First-principles data

LaSbO4 (C2/c, no. 15)
functional: MACE-MPA-0+D3(BJ) (machine-learned potential)
lowest q = 0 optical phonon frequency ν_opt (minus sign if imaginary): 92.99 1/cm

La2RhGe (Amm2, no. 38)
functional: PET-OMat-S (machine-learned potential)
lowest q = 0 optical phonon frequency ν_opt (minus sign if imaginary): 53.83 1/cm

Ba2AgAuP2 (P-6m2, no. 187)
functional: PET-OMat-S (machine-learned potential)
lowest q = 0 optical phonon frequency ν_opt (minus sign if imaginary): 57.30 1/cm

ordered TiPtNiIn0.5Al0.5 (P-4m2, no. 115)
functional: DFT-PBEsol
lowest q = 0 optical phonon frequency ν_opt (minus sign if imaginary): 63.39 1/cm